Calculated properties

* orthorhombic LaOS(201) on top of TiO2(100) [P4_2/mnm]: r2SCAN+rVV10 work of separation per unit area 0.994 J m⁻², minimum distance across the interface d_min 1.73 angstrom, interface dipole (ID) -1.64 eV
* Chevrel-phase Mo3Te4(01-12) on top of body-centered cubic V(110): r2SCAN+rVV10 work of separation per unit area 2.15 J m⁻², minimum distance across the interface d_min 2.52 angstrom, Φ(Mo3Te4) − Φ(V) 0.324 eV
* monoclinic ZrSe3(101) on top of cubic CdS(100): r2SCAN+rVV10 work of separation per unit area 0.304 J m⁻², minimum distance across the interface d_min 2.78 angstrom, interface dipole (ID) -0.282 eV
* hexagonal BeO(10-10) on top of monoclinic La2Si2O7(001): r2SCAN+rVV10 work of separation per unit area 1.27 J m⁻², minimum distance across the interface d_min 1.64 angstrom, interface dipole (ID) 1.16 eV
* trigonal Ag2F(10-10) on top of AlB2-type ThNi2(10-11): r2SCAN+rVV10 work of separation per unit area 3.09 J m⁻², minimum distance across the interface d_min 2.19 angstrom, Φ(Ag2F) − Φ(ThNi2) 1.61 eV
* F-43m LiAlSi(110) on I-42d CuInSe2(110): r2SCAN+rVV10 work of separation per unit area 1.60 J m⁻², minimum distance across the interface d_min 2.31 angstrom, interface dipole (ID) -0.592 eV
* B2 TbZn(111) on top of TiSi2(010) [Fddd]: r2SCAN+rVV10 work of separation per unit area 3.48 J m⁻², minimum distance across the interface d_min 2.83 angstrom, Φ(TbZn) − Φ(TiSi2) -2.15 eV
* I4/mmm Y2BiO2(001) on P63/mmc Ta2GaC(0001): r2SCAN+rVV10 work of separation per unit area 3.03 J m⁻², minimum distance across the interface d_min 2.80 angstrom, Φ(Y2BiO2) − Φ(Ta2GaC) 0.00823 eV
* tetragonal K2PdCl4(100) on top of cubic GaAs(111)B: r2SCAN+rVV10 work of separation per unit area 0.231 J m⁻², minimum distance across the interface d_min 2.40 angstrom, interface dipole (ID) -1.76 eV
* enargite-type Cu3PSe4(010) on top of α-CaF2(111): r2SCAN+rVV10 work of separation per unit area 0.330 J m⁻², minimum distance across the interface d_min 2.43 angstrom, interface dipole (ID) 0.433 eV
* P42/nmc HfO2(001) on P2/c ScNbO4(010): r2SCAN+rVV10 work of separation per unit area 2.05 J m⁻², minimum distance across the interface d_min 2.23 angstrom, interface dipole (ID) 0.952 eV
* Im-3m Na(100) on Pnma CoB(110): r2SCAN+rVV10 work of separation per unit area 1.81 J m⁻², minimum distance across the interface d_min 2.61 angstrom, Φ(Na) − Φ(CoB) -2.55 eV
* Pnnm Pd2B(110) on P63/mmc Mg(10-10): r2SCAN+rVV10 work of separation per unit area 2.69 J m⁻², minimum distance across the interface d_min 2.33 angstrom, Φ(Pd2B) − Φ(Mg) 0.781 eV
* P42/mnm CoF2(100) on P63mc PbI2(0001) [4H polytype]: r2SCAN+rVV10 work of separation per unit area 0.165 J m⁻², minimum distance across the interface d_min 3.20 angstrom, interface dipole (ID) 0.298 eV
* B1 NdTe(100) on top of body-centered cubic W(100): r2SCAN+rVV10 work of separation per unit area 2.92 J m⁻², minimum distance across the interface d_min 2.89 angstrom, Φ(NdTe) − Φ(W) -1.36 eV
* R-3m KTbS2(10-11) on I-42d CuGaS2(110): r2SCAN+rVV10 work of separation per unit area 0.386 J m⁻², minimum distance across the interface d_min 2.28 angstrom, interface dipole (ID) -1.38 eV
* TaN(10-10) [P-62m] on top of monoclinic ScAl3N4(010) [wurtzite (11-20)]: r2SCAN+rVV10 (remark: this method failed a lab check: work of separation) work of separation per unit area 3.23 J m⁻²
* R-3m KLaO2(10-14) on C2/c BiVO4(010): r2SCAN+rVV10 work of separation per unit area 1.04 J m⁻², minimum distance across the interface d_min 2.11 angstrom, interface dipole (ID) -2.49 eV
* cubic YZn(110) on top of cubic Ca3SnO(110): r2SCAN+rVV10 (remark: this method failed a lab check: work of separation) work of separation per unit area 1.35 J m⁻²
* Fd-3m Ge(100) on I-42m Cu2WS4(001): r2SCAN+rVV10 work of separation per unit area 0.588 J m⁻², minimum distance across the interface d_min 2.41 angstrom, interface dipole (ID) -0.178 eV
* cubic NiAl(110) on top of monoclinic Cu6Sn5(100): r2SCAN+rVV10 work of separation per unit area 2.15 J m⁻², minimum distance across the interface d_min 2.39 angstrom, Φ(NiAl) − Φ(Cu6Sn5) 0.356 eV
* Pn-3m Ag2O(110) on I-42d CuGaSe2(110): r2SCAN+rVV10 work of separation per unit area 1.19 J m⁻², minimum distance across the interface d_min 1.82 angstrom, interface dipole (ID) 0.0479 eV
* P42/ncm AuBr(001) on I4/mmm Rb2HgO2(001): r2SCAN+rVV10 work of separation per unit area 0.375 J m⁻², minimum distance across the interface d_min 2.85 angstrom, interface dipole (ID) 1.28 eV
* monoclinic SrNb2O6(101) on top of hexagonal Si3N4(11-20): r2SCAN+rVV10 work of separation per unit area 1.25 J m⁻², minimum distance across the interface d_min 1.61 angstrom, interface dipole (ID) -0.398 eV